r²SCAN run on tetrataenite (FeNi), (001) plane strained biaxially by -4.5% finished: DOS near EF (about ±0.2 eV) = 0.526 states/eV per atom, mean carrier speed at the Fermi energy = 5.609 10⁵ m/s, spin polarisation of the electronic states near the Fermi level = -49.76 %, max. atomic spin moment ms = 2.808 μB, total energy per atom referenced to zero strain = 49.09 meV atom⁻¹, mean in-plane stress σ∥ (positive = tensile) = -16.71 GPa [experiment: unstrained Fe0.5Ni0.5 (alloy, Fm-3m): ordered moment 2.6 μB (for Fe, neutron diffraction and magnetometry)]